Q: What does PBEsol on rescaled r²SCAN geometries give for B trapped at a vacancy in W (Im-3m) (vacancies in equilibrium, under 1 bar each of B2H6 and H2, if no compound forms) (remark: not checked against measurements)?
A: The log₁₀ solubility of B (B/host atomic ratio) at 100 °C is -27.5, the log₁₀ solubility of B (B/host atomic ratio) at 400 °C is -12.3 and the log₁₀ solubility of B (B/host atomic ratio) at 800 °C is -5.2.

Task: estimate the r2SCAN result for P substituting for Si paired with F substituting for O in low quartz (SiO2) (charge 0, C1 symmetry, atom: the defect's F, with 1 Si as neighbours).
Answer: highest single-atom vibrational wavenumber with all other atoms frozen 729 cm^-1, Einstein-oscillator wavenumber ν̃_E for one atom vibrating along its second-stiffest axis in an otherwise rigid lattice 238 cm^-1 and lowest vibrational wavenumber from the single-atom partial Hessian (all other atoms frozen) 224 cm^-1

Q: What does r²SCAN on HSE06 geometries give for As on Al's site in alpha-Al2O3 (R-3c) (charge -1, spin 1/2, about C3 symmetry, nucleus: O with 3 Al at 1.79 to 1.89 Å, 2.59 Å from the atom with the most spin, mean of 3 alike)?
A: The ¹⁷O quadrupole coupling constant is 2.74 MHz and the spin density integrated over the atom's Voronoi cell is 0.043 electrons.

Task: estimate the DD-RSH-CAM result for B substituting for Zr in orthorhombic HfZrO4 (Cmmm) (remark: this method missed its lab check on levels).
Answer: FWHM at 300 K of the luminescence from electron capture by a centre of charge 0 0.85 eV

Task: estimate the HSE06-D3//r²SCAN+rVV10 result for CoCp(CO)2 adsorbed on chlorinated monoclinic HfO2(-111), with 2.3 terminal Cl and 6.9 bridging Cl per nm² (coverage 0.76 × 10¹⁴ cm⁻², molecular state) (remark: not checked against measurements).
Answer: electronic adsorption energy ΔE_ads, exothermic negative -0.66 eV

Q: What does PBEsol (partly with r²SCAN force constants) + T-matrix and Boltzmann transport give for a substitutional In atom in cubic C (Fd-3m) (q = -1, n_def = 1 × 10²⁰ cm⁻³, no scattering by free carriers) (remark: the same calculation in r2SCAN missed its lab check on dopants that give free carriers; from a small supercell, whose images affect the defect strongly)?
A: The lattice thermal conductivity at 300 K with a boundary scattering length of 20 nm is 63.2 W m⁻¹ K⁻¹, the lattice thermal conductivity at 300 K with a boundary scattering length of 100 nm is 167 W m⁻¹ K⁻¹ and the lattice thermal conductivity at 300 K with a boundary scattering length of 1000 nm is 298 W m⁻¹ K⁻¹.

Task: estimate the B2GP-PLYP-D3(BJ)//ωB97X-D3(BJ) result for cleavage of the Mo(PH3)–CO bond in gas-phase Mo(CO)(PH3) (remark: not checked against measurements; a ground state's spin is unsure; a species has a lower, rearranged form; the neutral has a lower form).
Answer: bond strength (BDE, 0 K) 1.70 eV

Q: What does r²SCAN on r²SCAN+rVV10 geometries give for a Ta atom (in C8H24N4Ta; bonded to 4 N, and to N of the surface) of the adsorbed product of the step N-H* + Ta(NMe2)5 → N-Ta(NMe2)4* + HNMe2 on β-Si3N4 (0001) facet functionalized with NH2 at 6.0/nm² and NH at 6.0/nm² (surface coverage 0.67 nm⁻²) (remark: the product may have lower forms)?
A: The atoms-in-molecules (AIM) charge on Ta in the ground state is 2.56 e, the final-state Bader charge of Ta, including the core-hole charge is 2.27 e and the extra electrons in the adsorbate's Bader volumes with the core hole relative to the ground state (overestimate of charge transfer) is 0.31.

Q: What does harmonic transition-state theory on rev-vdW-DF2 give for SiH2N(CH3)2* → SiHN(CH3)2* + H* on Mo(110) (remark: this method missed its lab check on barriers)?
A: The decadic logarithm of the forward rate coefficient in s⁻¹ at 200 °C is 11.9, the decadic logarithm of the forward rate coefficient in s⁻¹ at 300 °C is 12.2, the decadic logarithm of the forward rate coefficient in s⁻¹ at 400 °C is 12.4 and the log10 of the reverse rate coefficient in s⁻¹ per surface site at 300 °C, for unit coverages of the reacting species is 7.5.

Q: What does r2SCAN give for an In atom (with a share of the trapped electrons; neighbours O at 2.04, 2.12, 2.16, 2.29 and 2.52 Å; nearest metal In at 2.85 Å; 4.98 Å from the defect) at interstitial H (charge -1; as a hydroxyl; nearest metals Ga at 2.7 Å, In at 2.8 Å, In at 2.8 Å, Zn at 2.9 Å and In at 2.9 Å) in InGaZnO4 with an amorphous structure (remark: such values missed their lab check, which had only other elements; a learned potential made the glass; it may ionize in a larger cell; metals trap two of the electrons, and in HSE06 such forms are almost never as stable as charge +1)?
A: The QCC C_Q for In-115 is -250 MHz and the EFG tensor asymmetry is 0.30.

Task: estimate the RPBE result for S_Sc at the Σ11 (113)[1-10] symmetric tilt boundary in L1_2-ordered Al3Sc (one segregated atom for every 1.11 nm² of boundary) (remark: not checked against measurements).
Answer: change in Griffith work of interfacial separation per solute atom (Rice-Wang, negative if embrittling), solute at the energetically preferred site on either fracture surface -1.80 eV

Q: What does r²SCAN+rVV10 give for monoclinic ZrO2 (P21/c) alloyed with Ce at 6.25% of the metal sites (polar-phase (001) in-plane lattice, ε_∥ = -3%, this phase in its lowest-energy epitaxial orientation, single quasirandom Zr30Ce2O64 supercell) (remark: the monoclinic phase is strongly distorted)?
A: The lattice angle β is 98.3 deg, the V per cation is 34.35 Å^3 and the average in-plane stress (positive = tensile, negative = compressive) is -11.8 GPa.